DFT results

hexagonal 2H-MoSe2 (P63/mmc) with Se sites 1.56% occupied by Br (5.0×10²⁰ dopants/cm³), non-SOC calculation, bulk layered phase, ordered array of charge-neutral dopants, undoped lattice constants from r2SCAN+rVV10 by TASK on r2SCAN+rVV10 geometries (remark: not checked against measurements; its carriers are neither clearly free nor bound) -> theoretical majority-spin in-gap impurity band centroid above the valence band edge 1.16 eV, theoretical low-energy edge of the spin-majority impurity band (IB) in the forbidden gap, measured from the VB top 1.02 eV, theoretical top of the spin-up (majority) in-gap impurity band, referenced to the valence band top 1.24 eV, fractional occupation of the majority-spin impurity band in the band gap 49 %, Br site-projected character of the majority-spin impurity band (IB) within the bandgap 6 %, total projected weight on Br's neighbors of the in-gap impurity states in the majority spin channel 56 %
3C-SiC (F-43m) with N on 6.25% of the Si sites (3.0×10²¹ cm⁻³), periodic array of neutral dopants, at the undoped r2SCAN lattice, site symmetry 3m, no spin-orbit coupling by TASK on r2SCAN geometries (remark: not checked against measurements; the valence band edge is ill-defined) -> theoretical majority-spin in-gap impurity band centroid above the valence band edge 1.14 eV, theoretical low-energy edge of the spin-majority impurity band (IB) in the forbidden gap, measured from the VB top 0.74 eV, theoretical top of the spin-up (majority) in-gap impurity band, referenced to the valence band top 1.41 eV, fractional occupation of the majority-spin impurity band in the band gap 100 %, N site-projected character of the majority-spin impurity band (IB) within the bandgap 34 %, total projected weight on N's neighbors of the in-gap impurity states in the majority spin channel 34 %
silicon-doped P6₃mc GaN with 1.39% substitution on the nitrogen sublattice (6.1×10²⁰ dopant atoms/cm³), neutral dopants on a regular lattice, r2SCAN cell of the dopant-free crystal, SOC off by r2SCAN meta-GGA (remark: not checked against measurements; the valence band edge is ill-defined) -> theoretical majority-spin in-gap impurity band centroid above the valence band edge 0.59 eV, theoretical low-energy edge of the spin-majority impurity band (IB) in the forbidden gap, measured from the VB top 0.48 eV, theoretical top of the spin-up (majority) in-gap impurity band, referenced to the valence band top 0.65 eV, fractional occupation of the majority-spin impurity band in the band gap 100 %, Si site-projected character of the majority-spin impurity band (IB) within the bandgap 21 %, total projected weight on Si's neighbors of the in-gap impurity states in the majority spin channel 25 %
4H-SiC (P63mc) with Te on 6.25% of the Si sites (3.0×10²¹ cm⁻³), periodic array of neutral dopants, site beside 4 C (quasi-cubic), at the undoped r2SCAN lattice, site symmetry m, no spin-orbit coupling by HSE06 on r2SCAN geometries (remark: not checked against measurements; its carriers are neither clearly free nor bound) -> theoretical majority-spin in-gap impurity band centroid above the valence band edge 2.24 eV, theoretical low-energy edge of the spin-majority impurity band (IB) in the forbidden gap, measured from the VB top 1.28 eV, theoretical top of the spin-up (majority) in-gap impurity band, referenced to the valence band top 2.73 eV, fractional occupation of the majority-spin impurity band in the band gap 98 %, Te site-projected character of the majority-spin impurity band (IB) within the bandgap 35 %, total projected weight on Te's neighbors of the in-gap impurity states in the majority spin channel 35 %